With PBEsol, we obtain for ScRu2Ge2 in I4/mmm a bulk modulus K of 156 GPa.

When FeSi2 (Cmce) is measured, the bulk modulus is 243.5 GPa. With PET-OMat-S (machine-learned potential), we obtain for iron disilicide in #136 a bulk modulus K of 133 GPa.

Calculations on SnCu2Sr in #166 with PBEsol yield a bulk modulus K of 56 GPa.

Calculations on Zr2SiGeO8 in I-4m2 with r2SCAN yield a bulk modulus K of 219 GPa.

With PBEsol, we obtain for Zn7MgSeTe7 in #25 a bulk modulus K of 50 GPa.

Calculations on VAgSrTe3 in #11 with MACE-MPA-0 (machine-learned potential) yield a bulk modulus K of 37 GPa.

In the lab, HfGeO4 (I41/a) shows a bulk modulus of 242 GPa. Calculations on HfGeO4 in P4/nbm with SevenNet-0 (machine-learned potential) yield a bulk modulus K of 237 GPa.

Calculations on CuAuNi2 in #99 with MACE-MPA-0 (machine-learned potential) yield a bulk modulus K of 159 GPa.

Calculations on Cr2WTa in #123 with PBEsol yield a bulk modulus K of 271 GPa.

With PBEsol, we obtain for Ga3AuRh in #12 a bulk modulus K of 113 GPa.

With SevenNet-0 (machine-learned potential), we obtain for Ti3Nb2Hf2C7 in #166 a bulk modulus K of 267 GPa.

With MACE-MPA-0 (machine-learned potential), we obtain for Mg2CdHgSe4 in P3m1 a bulk modulus K of 41 GPa.

With PBEsol, we obtain for Nb3Ta4ZrN8 in #156 a bulk modulus K of 341 GPa.

With SevenNet-l3i5 (machine-learned potential), we obtain for NbHf2C3 in #164 a bulk modulus K of 260 GPa.

With PBEsol, we obtain for NiTiGe in #189 a bulk modulus K of 175 GPa.

With PBEsol, we obtain for Ti3ZrC2Se2 in #156 a bulk modulus K of 172 GPa.

With MACE-MPA-0 (machine-learned potential), we obtain for AgCuUSr2S5 in #8 a bulk modulus K of 44 GPa.

With r2SCAN, we obtain for Fe3Ge in #221 a bulk modulus K of 165 GPa.

With SevenNet-0 (machine-learned potential), we obtain for Co6BSiGe in #174 (remark: doubtful: it relaxed to a cell whose proportions differ from the given one's by over 8%) a bulk modulus K of 227 GPa.

Calculations on Al3CuInMg2Ge2 in #38 with PBEsol+D3(BJ) yield a bulk modulus K of 80 GPa.

Calculations on Ru4TiSi2Ge in #47 with PBEsol yield a bulk modulus K of 257 GPa.

Calculations on Ga3Cd3V in #166 with PET-MAD-S 1.6 (machine-learned potential) yield a bulk modulus K of 80 GPa.

With r2SCAN+D3(BJ), we obtain for AlInTe2S in #8 a bulk modulus K of 28 GPa.

With MACE-MPA-0 (machine-learned potential), we obtain for Co2Ni3Cu in P-3m1 a bulk modulus K of 186 GPa.

Calculations on Co2CuSn4 in R-3m with MACE-MPA-0 (machine-learned potential) yield a bulk modulus K of 90 GPa.

With PET-OMAD-S (machine-learned potential), we obtain for Pb8S2Te5Se in P2/m a bulk modulus K of 44 GPa.

Calculations on AcLi2RbSb2 in #12 with r2SCAN yield a bulk modulus K of 26 GPa.

Calculations on CuRh3 in #166 with MACE-MPA-0 (machine-learned potential) yield a bulk modulus K of 222 GPa.

Calculations on AgCuF3 in Pnma with PBEsol yield a bulk modulus K of 100 GPa.

With PBEsol, we obtain for AlRuMo in #107 a bulk modulus K of 232 GPa.

With MACE-MPA-0 (machine-learned potential), we obtain for AlSc3Se4Te2 in #5 a bulk modulus K of 36 GPa.

Calculations on Mg2ZrRh in P4mm with PBEsol yield a bulk modulus K of 68 GPa.